DFT results

When hexagonal Ti2Be3Ge (space group P6_3/mmc) is calculated with r²SCAN, the formation enthalpy is -0.4 eV per atom.
When ScZrTc4 (space group F-43m) is calculated with r²SCAN, the formation enthalpy is -0.3 eV per atom.